TiCu3O4 (space group C2/m) was studied in r²SCAN+U, where its formation energy per atom equals -1.6 eV per atom. Al2MgGeAs4 (space group I-4) was studied in r²SCAN, where its formation energy per atom equals -0.5 eV per atom. Within HSE, Al2Ni2CuCs5O10 (space group P1) is found to have a formation energy per atom of -1.7 eV per atom. Within r²SCAN, Al2Fe7Ti2Si (space group Immm) is found to have a formation energy per atom of -0.2 eV per atom.